compound	symmetry	system	theory	result
CaCoS₂O₈	No. 12	+1% [100] uniaxial strain, lateral dimensions fixed	r²SCAN	largest single-site spin moment (m_max) 2.731 Bohr magnetons; E(ε) − E(0) 0.097 meV per atom; uniaxial tensile stress (negative in compression) 0.812 GPa
diaboleite (H₄Pb₂CuO₄Cl₂)	-	-	TASK	largest single-site spin moment (m_max) 0.673 Bohr magnetons